Computed values

We ran r2SCAN+rVV10 on orthorhombic GeOsS [No. 19] and found that its volume is 16.0 Å³ per atom. We ran r²SCAN on rhombohedral Sc$_2$TaC$_2$H$_2$ [No. 166] and found that its mean surface energy of the equilibrium shape is 0.96 J/m², its share of the equilibrium shape on its main form of face is 52 %, its flatness of the equilibrium shape is 2.67, its elongation of the equilibrium shape is 1, its sphericity of the equilibrium shape is 0.72 and its formation energy of a 5 nm particle is -0.726 eV per atom. When orthorhombic CdGeSe$_2$ [No. 62] is calculated with r²SCAN, the net moment is 0.00 μB per atom. We ran r²SCAN on orthorhombic Ba$_6$Cu$_4$Sc$_3$InO$_{10}$Se$_4$ [No. 38] and found that its net moment is 0.00 μB per atom.